{"compound": "monoclinic HfO2", "space_group": "P21/c", "system": "Al on Hf's site next to Al on Hf's site, net spin 0 μB at charge 0 and 1 μB at charge -1, in a metastable form at charge -1", "method": "HSE06", "remark": "a lower electronic state was found; one charge is never the lowest (negative U); from an extrapolated curve; such values missed their lab check", "energy released on relaxing charge state -1 from the equilibrium geometry of charge state 0 to its own [eV]": 4.15, "Huang–Rhys factor on the q = -1 potential energy surface, starting from the q = 0 structure": 130}
{"compound": "bixbyite In2O3", "space_group": "Ia-3", "system": "Ga on In's site next to a vacancy of In, on the In site with 6 O neighbours at a mean 2.19 Å and the In site with 6 O neighbours at a mean 2.19 Å, net spin 3 μB at charge +2 and 2 μB at charge +1", "method": "DD-r2SCAN", "remark": "the same atoms are lower as another defect; such values missed their lab check", "energy released on relaxing charge state +2 from the equilibrium geometry of charge state +1 to its own [eV]": 1.07, "Huang–Rhys factor on the q = +2 potential energy surface, starting from the q = +1 structure": 34, "ħω_eff, charge state q = +2, along the +2/+1 configuration coordinate [meV]": 28, "energy released on relaxing charge state +1 from the equilibrium geometry of charge state +2 to its own [eV]": 1.17, "Huang–Rhys factor on the q = +1 potential energy surface, starting from the q = +2 structure": 34, "ħω_eff, charge state q = +1, along the +2/+1 configuration coordinate [meV]": 31}
{"compound": "A-lanthana", "system": "F_O defect, on the O site with 6 La neighbours at a mean 2.73 Å, net spin 1 μB at charge 0 and 0 μB at charge -1, in a metastable form at charge -1", "method": "HISS", "remark": "such values missed their lab check", "energy released on relaxing charge state 0 from the equilibrium geometry of charge state -1 to its own [eV]": 0.76, "Huang–Rhys factor on the q = 0 potential energy surface, starting from the q = -1 structure": 23, "ħω_eff, charge state q = 0, along the 0/-1 configuration coordinate [meV]": 25, "ħω_eff, charge state q = -1, along the 0/-1 configuration coordinate [meV]": 24}
{"compound": "alpha-aluminum oxide", "space_group": "R-3c, rhombohedral", "system": "W_i defect, net spin 0 μB at charge 0 and 1 μB at charge -1", "method": "HISS", "remark": "a lower electronic state was found; one charge is never the lowest (negative U); such values missed their lab check", "energy released on relaxing charge state 0 from the equilibrium geometry of charge state -1 to its own [eV]": 3.19}